First-principles data

HSEsol run on KSb (space group C222_1) finished: calculated direct gap Eg^dir = 1.04 eV, density = 3.41 g/cm^3 [measured: KSb (LiAs type, P21/c): density 3.571 g/cm³ (single crystal, X-ray density, X-ray diffraction); KSb (P21/c): band gap 0.9 eV]
DFT (r2SCAN) run on LuB3O6 (space group R3) finished: calculated direct gap Eg^dir = 5.99 eV
hybrid DFT (HSE06) run on Cm3O3(BO3) (space group C2/m) finished: calculated direct gap Eg^dir = 4.79 eV
hybrid DFT (HSE06) run on LuPtI (space group R-3m) finished: calculated direct gap Eg^dir = 0.95 eV
hybrid DFT (HSE06) run on MgBeF4 (space group P6_222) finished: calculated direct gap Eg^dir = 9.35 eV
hybrid DFT (HSE06) run on BaPbF6 (space group R-3m) finished: calculated direct gap Eg^dir = 5.32 eV
hybrid DFT (HSE06) run on AgInSe2 (space group R-3m) finished: calculated direct gap Eg^dir = 0.37 eV, density = 6.97 g/cm^3, energy relative to the most stable decomposition products = 114 meV/atom [measured: AgInSe2 (chalcopyrite, I-42d): band gap 1.24 eV (300 K), density 5.82 g/cm³ (298 K)]
r2SCAN+U+rVV10 run on Rb3Mn2Br7 (space group I4/mmm) finished: calculated direct gap Eg^dir = 4.04 eV
hybrid DFT (HSE06) run on LiYS2 (space group R-3m) finished: calculated direct gap Eg^dir = 4.01 eV, density = 3.28 g/cm^3, energy relative to the most stable decomposition products = -37 meV/atom
DFT (r2SCAN) run on NaLiBa2F6 (space group R-3) finished: calculated direct gap Eg^dir = 7.55 eV
HSEsol run on KLiCd3S4 (space group R3m) finished: calculated direct gap Eg^dir = 2.25 eV
DFT (r2SCAN) run on Pb3Fe2F10 (space group Immm) finished: calculated direct gap Eg^dir = 0.99 eV